DFT results

With r2SCAN meta-GGA, we obtain for orthorhombic La$_{3}$Cu$_{4}$ (Immm, #71) a ΔE$_{f}$ of -0.2 eV atom⁻¹.

With r2SCAN+rVV10, we obtain for tetragonal Ca$_{2}$Zn$_{3}$Ga$_{5}$ (P-4m2, #115) a ΔE$_{f}$ of -0.4 eV atom⁻¹.

With r2SCAN+rVV10, we obtain for orthorhombic Cs$_{2}$Se$_{3}$ (Cmc2$_{1}$, #36) a ΔE$_{f}$ of -1.0 eV atom⁻¹.

With r2SCAN meta-GGA, we obtain for tetragonal CaNi$_{2}$P$_{2}$ (I4/mmm, #139) a ΔE$_{f}$ of -0.9 eV atom⁻¹.

Calculations on orthorhombic Pt$_{2}$Cu$_{7}$ (Fmmm, #69) with r2SCAN meta-GGA yield a ΔE$_{f}$ of -0.1 eV atom⁻¹.

With r2SCANh, we obtain for rhombohedral Bi$_{2}$GeTe$_{4}$ (R-3m, #166) a ΔE$_{f}$ of -0.2 eV atom⁻¹. Measurements on it find a formation enthalpy of -114 kJ/mol, or -0.169 eV/atom.

Calculations on rhombohedral ThHfN$_{2}$ (R-3m, #166) with r2SCAN meta-GGA yield a ΔE$_{f}$ of -1.8 eV atom⁻¹.

Calculations on 6H-Ba$_{3}$CoSb$_{2}$O$_{9}$ with r2SCAN+U yield a ΔE$_{f}$ of -2.4 eV atom⁻¹.

With r2SCAN meta-GGA, we obtain for monoclinic Ca$_{2}$TiIrO$_{6}$ (P2$_{1}$/c, #14) a ΔE$_{f}$ of -2.7 eV atom⁻¹.

Calculations on tetragonal PrCoB (P4/nmm, #129) with r2SCAN+rVV10 yield a ΔE$_{f}$ of -0.4 eV atom⁻¹.

Calculations on rhombohedral FeTiSn(PO$_{4}$)$_{3}$ (R3c, #161) with r2SCAN+U yield a ΔE$_{f}$ of -2.5 eV atom⁻¹.

Calculations on rhombohedral ZrTi$_{2}$C$_{2}$ (R-3m, #166) with r2SCAN meta-GGA yield a ΔE$_{f}$ of -0.8 eV atom⁻¹.